Within r²SCAN, PdMoV in P4/nmm is found to have a local magnetic moment on V of 0.28 μB and a local magnetic moment on Mo of -0.04 μB.

Within r²SCAN shifted to the HSE06 gap, double perovskite IrNd2NaO6 is found to have a long-wavelength index of refraction of 2.38, an ion-clamped dielectric constant of 5.68, an index of refraction at 589 nm of 2.41, a birefringence in the long-wavelength limit of 0.205, a birefringence at 589 nm of 0.656 and a direct-transition absorption onset at α = 1 × 10⁴ cm⁻¹ of 1.64 eV.

Within HSE06, LiZrPdAl in F-43m is found to have a calculated minimum vertical gap between the valence and conduction bands of 1.45 eV and a calculated electronic band gap Eg with SOC included of 1.07 eV.

Within r²SCAN, MoWSc2C3 in Cm is found to have an enthalpy of formation of -0.52 eV/atom.